Calculated properties

Ca2LaAg2Ge2 (space group R-3m) by DFT (r2SCAN) → unit cell dimension a 4.609 Å, unit-cell parameter c 27.92 Å, mass density 5.626 g/cm3, mean NN distance 2.872 Å, shortest interatomic distance 2.661 Å